Computed values

LC-ωPBE-D3(BJ)/SMD//B3LYP-D4 predicts that the aqueous oxidation of the Ge-Ge bond of Ge(GeH3)3-GeH3 (a cluster model of germanium) by ClO⁻ (3 further explicit waters, etchant at 1 mol/L, one-step oxidation) (remark: this method missed its lab check; only the oxidant's O transfer was searched, and its Cl transfer may be much faster; ωB97M-V's barriers for Ge and SiGe are far above those from measured etch rates) has a Gibbs energy barrier at 25 °C (largest rise from the reactants or any minimum reached first) of 139.8 kJ/mol and a log10 of the Eyring rate per bond in s⁻¹ (25 °C, 1 mol/L of etchant) of -11.7.

r2SCAN-D4/SMD//B3LYP-D4 predicts that the aqueous oxidation of the Si-As bond of SiF3-AsH2 (a cluster model of arsenic-doped silicon) by H2O2 (3 further explicit waters, etchant at 1 mol/L, multistep oxidation) (remark: this method missed its lab check) has a Gibbs energy barrier at 25 °C (largest rise from the reactants or any minimum reached first) of 31.2 kJ/mol and a log10 of the Eyring rate per bond in s⁻¹ (25 °C, 1 mol/L of etchant) of 7.3.

ωB97M-V/SMD//B3LYP-D4 predicts that the aqueous cleavage of the Si-H bond of Si-H at a corner of a ten-atom cage cut from silicon and capped with H, as on a (111) face (a cluster model of silicon) by HF with H3O⁺ (3 further explicit waters, etchant at 1 mol/L, its parts already together, direct path with no adduct) (remark: this method missed its lab check) has a Gibbs energy barrier at 25 °C (largest rise from the reactants or any minimum reached first) of 143.0 kJ/mol and a log10 of the Eyring rate per bond in s⁻¹ (25 °C, 1 mol/L of preassociated etchant) of -12.3.

ωB97M-V/SMD//B3LYP-D4 gives Si-Si oxidation in Si(SiH3)3-SiH3 (Si cluster model) by aqueous H2O2 + HCl (3 further explicit waters, etchant at 1 mol/L, its parts already together, one-step oxidation) (remark: this method missed its lab check) a Gibbs energy barrier at 25 °C (largest rise from the reactants or any minimum reached first) of 127.7 kJ/mol and a log10 of the Eyring rate per bond in s⁻¹ (25 °C, 1 mol/L of preassociated etchant) of -9.6.

LC-ωPBE-D3(BJ)/SMD//B3LYP-D4 predicts that aqueous-phase scission of the tungsten–oxygen bond in WO2(OH)-OWO2OH (a molecular model for WO3) by HF (6 further explicit waters, etchant at 1 mol/L, an alternative to the lowest path found, a path on which the metal first binds the new group) (remark: this method missed its lab check; the vibrations don't confirm a saddle; the metal has fewer neighbors than in many solids, so may react far more easily than its film; the metal may hold too few waters; ωB97M-V's barriers on metals are below measured ones; forms with a further bridge, which can be much lower, were left out) has a Gibbs energy barrier at 25 °C (largest rise from the reactants or any minimum reached first) of 68.3 kJ/mol.

ωB97M-V/SMD//B3LYP-D4 gives neutral Ta–O bond hydrolysis in TaO(OH)2–OTaO(OH)2 (Ta2O5 cluster model) in water (6 further explicit waters, in pure water, hydrolysis) (remark: this method missed its lab check; the metal has fewer neighbors than in many solids, so may react far more easily than its film; the metal may hold too few waters; ωB97M-V's barriers on metals are below measured ones; forms with a further bridge, which can be much lower, were left out) a Gibbs energy barrier at 25 °C (largest rise from the reactants or any minimum reached first) of 67.9 kJ/mol and a log10 of the Eyring rate per bond in s⁻¹ (25 °C, in pure water) of 0.9.

ωB97M-V/C-PCM//B3LYP-D4 predicts that aqueous-phase scission of the germanium–silicon bond in Ge(SiH3)(OH)2-SiH3 (a molecular model for SiGe) by HF (2 further explicit waters, etchant at 1 mol/L, direct path with no adduct) (remark: this method missed its lab check; ωB97M-V's barriers for Ge and SiGe are far above those from measured etch rates) has a Gibbs energy barrier at 25 °C (largest rise from the reactants or any minimum reached first) of 171.1 kJ/mol and a log10 of the Eyring rate per bond in s⁻¹ (25 °C, 1 mol/L of etchant) of -17.2.

r2SCAN-D4/SMD//B3LYP-D4 predicts that the reaction of the F⁻ ion with SiH(SiH3)2-H (a cluster model of Si) in water that breaks the Si-H bond (6 further explicit waters, etchant at 1 mol/L, associative path) (remark: this method missed its lab check) has a Gibbs energy barrier at 25 °C (largest rise from the reactants or any minimum reached first) of 94.9 kJ/mol and a log10 of the Eyring rate per bond in s⁻¹ (25 °C, 1 mol/L of etchant) of -3.8.

ωB97M-V/C-PCM//B3LYP-D4 predicts that aqueous-phase Si–O bond scission by H3PO4 + H3O⁺ in the SiO2 model cluster Si(OSiH3)2(OH)-OH (3 further explicit waters, etchant at 1 mol/L, its parts already together, an alternative to the lowest path found, associative path) (remark: this method missed its lab check) has a Gibbs energy barrier at 25 °C (largest rise from the reactants or any minimum reached first) of 74.2 kJ/mol.

r2SCAN-D4/SMD//B3LYP-D4 predicts that the breaking of the Si-O bond by H2O attack on Si(CH3)(OH)2-OSiH3 (a molecular model of low-k organosilicate) in aqueous media (2 further explicit waters, in pure water, associative path) (remark: this method missed its lab check) has a Gibbs energy barrier at 25 °C (largest rise from the reactants or any minimum reached first) of 99.4 kJ/mol and a log10 of the Eyring rate per bond in s⁻¹ (25 °C, in pure water) of -4.6.

ωB97M-V/SMD//B3LYP-D4 predicts that the aqueous cleavage of the Si-N bond of Si(NHSiH3)(OH)2-NHSiH3 (a cluster model of silicon nitride) by HF with H3PO4 (3 further explicit waters, etchant at 1 mol/L, its parts already together, an alternative to the lowest path found, associative path) (remark: this method missed its lab check; ωB97M-V's Si-N barriers are far below those from measured etch rates) has a Gibbs energy barrier at 25 °C (largest rise from the reactants or any minimum reached first) of 40.0 kJ/mol.

r2SCAN-D4/SMD//B3LYP-D4 predicts that the aqueous cleavage of the Si-Si bond of SiF-Si at a corner of a ten-atom cage cut from silicon and capped with H, as on a (111) face (a cluster model of silicon) by water (helped by H3PO4) (3 further explicit waters, etchant at 1 mol/L, an alternative to the lowest path found, associative path) (remark: this method missed its lab check; rough, as a constrained structure stands in for a saddle) has a Gibbs energy barrier at 25 °C (largest rise from the reactants or any minimum reached first) of 104.7 kJ/mol.

LC-ωPBE-D3(BJ)/SMD//B3LYP-D4 gives the aqueous cleavage of the Sn-N bond of Sn(OH)3-NHSn(OH)3 (a cluster model of the oxidised surface of a nitride of Sn) by water (3 further explicit waters, in pure water, hydrolysis) (remark: this method missed its lab check; the metal has fewer neighbors than in many solids, so may react far more easily than its film; the metal may hold too few waters; ωB97M-V's barriers on metals are below measured ones; forms with a further bridge, which can be much lower, were left out) a Gibbs energy barrier at 25 °C (largest rise from the reactants or any minimum reached first) of 70.6 kJ/mol and a log10 of the Eyring rate per bond in s⁻¹ (25 °C, in pure water) of 0.4.

PBE0-D3(BJ)/SMD//B3LYP-D4 predicts that the aqueous oxidation of the Si-Si bond of SiH(OSiH3)2-SiH3 (a cluster model of silicon's native oxide) by H2SO5 (3 further explicit waters, etchant at 1 mol/L, its parts already together, an alternative to the lowest path found, multistep oxidation) (remark: this method missed its lab check) has a Gibbs energy barrier at 25 °C (largest rise from the reactants or any minimum reached first) of 93.6 kJ/mol.

LC-ωPBE-D3(BJ)/SMD//B3LYP-D4 gives the aqueous-phase reaction of HF plus H3PO4 with the low-k SiCOH model cluster Si(CH3)2(OH)–OSiH3 that breaks the Si–O bond (3 further explicit waters, etchant at 1 mol/L, its parts already together, an alternative to the lowest path found, associative path) (remark: this method missed its lab check) a Gibbs energy barrier at 25 °C (largest rise from the reactants or any minimum reached first) of 79.0 kJ/mol.

ωB97M-V/C-PCM//B3LYP-D4 gives the aqueous cleavage of the Si-Ge bond of Si(OH)-Ge at a corner of a ten-atom cage cut from silicon and capped with H, as on a (111) face, with Si elsewhere (a cluster model of SiGe) by HF2⁻ (3 further explicit waters, etchant at 1 mol/L, associative path) (remark: this method missed its lab check; rough, as its top isn't a saddle; ωB97M-V's barriers for Ge and SiGe are far above those from measured etch rates) a Gibbs energy barrier at 25 °C (largest rise from the reactants or any minimum reached first) of 51.3 kJ/mol and a log10 of the Eyring rate per bond in s⁻¹ (25 °C, 1 mol/L of etchant) of 3.8.

ωB97M-V/C-PCM//B3LYP-D4 gives the aqueous oxidation of the Ga-As bond of GaCl2(H2O)-AsH2 (a cluster model of GaAs) by Br2 (3 further explicit waters, etchant at 1 mol/L, multistep oxidation) (remark: this method missed its lab check; the metal has fewer neighbors than in many solids, so may react far more easily than its film; the metal may hold too few waters; ωB97M-V's barriers on metals are below measured ones) a Gibbs energy barrier at 25 °C (largest rise from the reactants or any minimum reached first) of 2.7 kJ/mol and a log10 of the Eyring rate per bond in s⁻¹ (25 °C, 1 mol/L of etchant) of 12.3.

ωB97M-V/C-PCM//B3LYP-D4 gives the aqueous cleavage of the Si-N bond of Si(NH2)2(OH)-NHSiH3 (a cluster model of silicon nitride) by HF (2 further explicit waters, etchant at 1 mol/L, associative path) (remark: this method missed its lab check; probably overstates the barrier, as another protonated group would leave first; a deeper minimum may come first, from which it would be higher; ωB97M-V's Si-N barriers are far below those from measured etch rates) a Gibbs energy barrier at 25 °C (largest rise from the reactants or any minimum reached first) of 59.2 kJ/mol and a log10 of the Eyring rate per bond in s⁻¹ (25 °C, 1 mol/L of etchant) of 2.4.

ωB97M-V/C-PCM//B3LYP-D4 gives H2O2/HF-mediated oxidation of the Ge-Ge bond of GeH(OH)2-GeH3 (cluster model for Ge) in water (3 further explicit waters, etchant at 1 mol/L, its parts already together, an alternative to the lowest path found, multistep oxidation) (remark: this method missed its lab check; ωB97M-V's barriers for Ge and SiGe are far above those from measured etch rates) a Gibbs energy barrier at 25 °C (largest rise from the reactants or any minimum reached first) of 120.8 kJ/mol.

LC-ωPBE-D3(BJ)/SMD//B3LYP-D4 predicts that the aqueous oxidation of the Si-H bond of Si-H at a corner of a ten-atom cage cut from silicon and capped with H, as on a (111) face (a cluster model of silicon) by ClO⁻ (3 further explicit waters, etchant at 1 mol/L, multistep oxidation) (remark: this method missed its lab check; only the oxidant's O transfer was searched, and its Cl transfer may be much faster) has a Gibbs energy barrier at 25 °C (largest rise from the reactants or any minimum reached first) of 122.9 kJ/mol and a log10 of the Eyring rate per bond in s⁻¹ (25 °C, 1 mol/L of etchant) of -8.7.

ωB97M-V/SMD//B3LYP-D4 predicts that the aqueous oxidation of the Ge-Si bond of Ge(OH)-Si at a corner of a ten-atom cage cut from silicon and capped with H, as on a (111) face, with Si elsewhere (a cluster model of SiGe) by peracetic acid (3 further explicit waters, etchant at 1 mol/L, an alternative to the lowest path found, multistep oxidation) (remark: this method missed its lab check; ωB97M-V's barriers for Ge and SiGe are far above those from measured etch rates) has a Gibbs energy barrier at 25 °C (largest rise from the reactants or any minimum reached first) of 78.9 kJ/mol.

ωB97M-V/C-PCM//B3LYP-D4 gives aqueous-phase scission of the titanium–oxygen bond in Ti(OH)2F-OTi(OH)3 (a molecular model for TiO2) by HCl (3 further explicit waters, etchant at 1 mol/L, its parts already together, a second alternative to the lowest path found, a path on which the metal first binds the new group) (remark: this method missed its lab check; the metal has fewer neighbors than in many solids, so may react far more easily than its film; the metal may hold too few waters; ωB97M-V's barriers on metals are below measured ones; forms with a further bridge, which can be much lower, were left out) a Gibbs energy barrier at 25 °C (largest rise from the reactants or any minimum reached first) of 60.9 kJ/mol.

PBE0-D3(BJ)/SMD//B3LYP-D4 predicts that the wet chemical oxidation of the Si-Ge bond in SiGe (cluster model SiH2(OH)-GeH3) by aqueous H2SO5 (3 further explicit waters, etchant at 1 mol/L, its parts already together, multistep oxidation) (remark: this method missed its lab check; a lower path may exist; ωB97M-V's barriers for Ge and SiGe are far above those from measured etch rates) has a Gibbs energy barrier at 25 °C (largest rise from the reactants or any minimum reached first) of 76.9 kJ/mol and a log10 of the Eyring rate per bond in s⁻¹ (25 °C, 1 mol/L of preassociated etchant) of -0.7.

PBE0-D3(BJ)/SMD//B3LYP-D4 predicts that the reaction of Ti(OH)3-NHTi(OH)3 (a model cluster for the oxidized titanium nitride surface) with H2O2 in water that breaks the Ti–N bond without O–O cleavage (3 further explicit waters, etchant at 1 mol/L, a path on which the metal first binds the new group) (remark: this method missed its lab check; the metal has fewer neighbors than in many solids, so may react far more easily than its film; the metal may hold too few waters; ωB97M-V's barriers on metals are below measured ones; forms with a further bridge, which can be much lower, were left out) has a Gibbs energy barrier at 25 °C (largest rise from the reactants or any minimum reached first) of 32.2 kJ/mol and a log10 of the Eyring rate per bond in s⁻¹ (25 °C, 1 mol/L of etchant) of 7.2.